First-principles data

crystal, symmetry, case, method, average DOS within approximately ±0.2 eV of the Fermi level [states/eV per atom], spin polarization near EF [%], maximum site-projected spin moment [μ_B], magnetocrystalline anisotropy energy (positive for an easy axis) [meV/atom], MAE density (easy axis if positive) [MJ/m³], orbital moment m_orb of the most strongly magnetic element [μ_B]
FeRh3Al2, P4/mmm, -1.6% biaxial strain in the (001) plane, DFT-LDA, 0.493, -56.11, 2.926, 0.014, 0.181, 0.070